{"compound": "amorphous ZrO2 on amorphous SiO2", "system": "O vacancy (charge +2; 2.8 Å into the amorphous ZrO2 from the interface; nearest its centre are O at 1.6 Å, O at 1.6 Å and Zr at 1.6 Å) in a stack", "method": "PBEsol on HSE06 geometries", "remark": "atoms' shifts narrowly missed their lab check; one small model of the interface; includes a wider rearrangement of the stack; atoms move off their sites", "initial-state O 1s binding-energy shift caused by the defect (one atom 3.0 Å from the defect's centre) [eV]": -0.09, "initial-state O 1s binding-energy shift caused by the defect (one atom 3.1 Å from the defect's centre) [eV]": 0.47, "initial-state O 1s binding-energy shift caused by the defect (one atom 3.2 Å from the defect's centre, the 3rd highest in value of 3 sorts there) [eV]": 0.27, "initial-state O 1s binding-energy shift caused by the defect (one atom 3.2 Å from the defect's centre, the 2nd highest in value of 3 sorts there) [eV]": 0.58, "initial-state O 1s binding-energy shift caused by the defect (one atom 3.2 Å from the defect's centre, the highest in value of 3 sorts there) [eV]": 0.82, "initial-state Zr 3d binding-energy shift caused by the defect (one atom 3.2 Å from the defect's centre) [eV]": 0.19}
{"compound": "SiO₂/4H-SiC(11̄00) interface", "system": "interstitial C (charge +2; 5.2 Å into the amorphous SiO2 from the interface; nearest its centre are C at 0.0 Å, O at 1.1 Å and Si at 2.0 Å) in a stack", "method": "PBEsol on HSE06 geometries", "remark": "atoms' shifts narrowly missed their lab check; one small model of the interface; atoms move off their sites", "initial-state O 1s binding-energy shift caused by the defect (one atom 3.9 Å from the defect's centre, the higher in value of 2 sorts there) [eV]": 0.89, "initial-state O 1s binding-energy shift caused by the defect (one atom 4.0 Å from the defect's centre) [eV]": 0.79, "initial-state O 1s binding-energy shift caused by the defect (one atom 4.1 Å from the defect's centre) [eV]": 0.71}
{"compound": "Al₀.₂₅Ga₀.₇₅N(0001) with an overlayer of Al₂O₃", "system": "interstitial H (charge +1; 4.9 Å into the amorphous Al2O3 from the interface at the N face (000-1) of Al0.25Ga0.75N; nearest its centre are H at 0.0 Å, O at 1.0 Å and O at 1.6 Å) in a stack", "method": "PBEsol on HSE06 geometries", "remark": "atoms' shifts narrowly missed their lab check; one small model of the interface; the glass has partly ordered", "initial-state O 1s binding-energy shift caused by the defect (one atom 1.0 Å from the defect's centre) [eV]": 2.31, "initial-state O 1s binding-energy shift caused by the defect (one atom 1.6 Å from the defect's centre) [eV]": 0.96, "initial-state Al 2p binding-energy shift caused by the defect (one atom 2.2 Å from the defect's centre) [eV]": 1.11, "initial-state Al 2p binding-energy shift caused by the defect (one atom 2.4 Å from the defect's centre) [eV]": 0.38, "initial-state Al 2p binding-energy shift caused by the defect (one atom 2.5 Å from the defect's centre) [eV]": 0.72, "initial-state Al 2p binding-energy shift caused by the defect (one atom 2.6 Å from the defect's centre) [eV]": 0.55}
{"compound": "all-amorphous Al₂O₃-on-InGaZnO₄ stack", "system": "O vacancy with added H and F (charge +2; 0.6 Å into the amorphous InGaZnO4 from the interface; nearest its centre are F at 1.1 Å, Al at 1.8 Å and H at 2.1 Å) in a stack", "method": "PBEsol on HSE06 geometries", "remark": "atoms' shifts narrowly missed their lab check; one small model of the interface; includes a wider rearrangement of the stack; an unsure alignment", "initial-state O 1s binding-energy shift caused by the defect (one atom 3.4 Å from the defect's centre) [eV]": 0.12, "initial-state O 1s binding-energy shift caused by the defect (one atom 3.5 Å from the defect's centre) [eV]": 0.40, "initial-state O 1s binding-energy shift caused by the defect (one atom 3.6 Å from the defect's centre) [eV]": 0.27, "initial-state Ga 2p binding-energy shift caused by the defect (one atom 3.7 Å from the defect's centre) [eV]": 0.02, "initial-state Al 2p binding-energy shift caused by the defect (one atom 3.8 Å from the defect's centre) [eV]": 0.08, "initial-state O 1s binding-energy shift caused by the defect (one atom 3.8 Å from the defect's centre) [eV]": 0.05}